First-principles data

adlayer of Cp on Ni/Si-terminated NiSi(010) (axes b < a < c), 1.73 nm² cell
functional: r2SCAN+rVV10//rev-vdW-DF2
remark: not checked against measurements; a forced packing, past saturation
E_f per adsorbate at 5.2 nm⁻² (average, referenced to CH4(g) and H2(g)): 6.40 eV

layer of C adatoms on the (10-15) surface of Ru, 1.35 nm² cell
functional: rev-vdW-DF2
remark: lies above a mixture of thinner and denser layers in rev-vdW-DF2
E_f per adsorbate at 5.9 nm⁻² (average, referenced to CH4(g) and H2(g)): 1.30 eV

layer of Zr adatoms on Si-terminated ZrSi2(021) (lattice parameters c < a < b), 0.92 nm² cell
functional: r2SCAN+rVV10//rev-vdW-DF2
remark: not checked against measurements; the surface itself rearranges; may be too high, as it was run without spin; may be far too high, as forms that rebuild the surface were set aside
average formation energy per adsorbed species at 14.2 per square nanometre, referred to solid zirconium: 0.06 eV

CH3O adlayer on the Si-terminated CoSi2(111) surface, 1.12 nm² cell
functional: RPBE//rev-vdW-DF2
remark: not checked against measurements; the surface itself rearranges; at best metastable in rev-vdW-DF2; may be far too high, as forms that rebuild the surface were set aside
E_f/adsorbate (mean) at 13.5 per nm², gas references CH4, H2O and H2: 2.22 eV